formula & space group & system & method & remark & surface energy γ [J m-2] \\
\hline
ZrMoN$_{2}$ & P$\bar{6}$m2 & (11$\bar{2}$0) facet, 6.0 Å film & PET-OMAD-S (machine-learned potential) & - & 1.85 \\
Mg$_{5}$Se$_{2}$Te$_{3}$ & C2/m & (100) facet, 4.6 Å film & rSCAN & doubtful: it includes the strain energy of another functional's geometry & 0.30 \\
In4NP2As & R3m & (11-20) surface, 4.1 Å film & PBE & - & 0.32 \\
cubic boron phosphide & - & (110) facet, 11.3 Å film & vdW-DF-C09 & doubtful: it includes the strain energy of another functional's geometry & 2.41 \\
GaAlNAs & P3m1 & (11$\bar{2}$0) facet, 10.8 Å film & MACE-MPA-0 (machine-learned potential) & - & 0.17 \\
ScCoSn & Fmmm & (110) surface, 9.1 Å film & PBEsol & - & 1.18 \\
BaCu & P6$_{3}$/mmc & (10$\bar{1}$0) facet, 3.9 Å film & PBE+D3(BJ) & doubtful: it includes the strain energy of another functional's geometry & 0.72 \\
CoNiGeSi & P21/m & (010) surface, 4.9 Å film & SevenNet-0 (machine-learned potential) & - & 1.44 \\